First-principles data

At the DFT (PBEsol) level, spinel Y2CdS4 (remark: doubtful) shows a static dielectric constant ε0 of 14.3. According to PW91, HfSn3S8 (R-3m) has a conduction-band effective mass of 0.43 m_0. At the DFT (PBE) level, Mn2NiCd (P4/mmm) shows a formation energy of 0.12 eV per atom. At the DFT (PBEsol) level, VCr3Si4 (R3) (+0.8% equibiaxial strain in (0001)) shows a lattice parameter a of 6.513 Å, a c of 7.947 Å, a crystallographic density Dx of 5.448 g/cc, an average nearest-neighbor distance ⟨dNN⟩ of 2.315 Å, a shortest center-to-vertex distance in the Si coordination polyhedron of 2.296 Å and a maximum distance from Si to its first-shell neighbors of 2.876 Å.